Calculated properties

Task: estimate the r²SCAN result for an O atom (bonded to 1 In, 1 Ga and 2 Zn at 1.84 to 2.20 Å) in a-InGaZnO₄ (cooling rate 3 K/ps) (pristine structure from quench run 5) (remark: such values missed their lab check; a learned potential made the glass).
Answer: ¹⁷O quadrupolar coupling constant C_Q -2.14 MHz and EFG asymmetry parameter η 0.19